DFT results

formula; case; theory; remark; energy above the average of the two neighbouring charge states (positive values indicate a form that is never stable) [eV]
amorphous InGaZnO4; "O vacancy holding one H (charge 0; as H on metal; the missing O was bonded to 3 In and 1 Zn; nearest metals In at 2.1 Å, Zn at 2.3 Å, In at 2.5 Å, In at 2.8 Å and Ga at 3.0 Å)"; hybrid DFT (HSE06); "not checked against measurements; a learned potential made the glass"; 1.32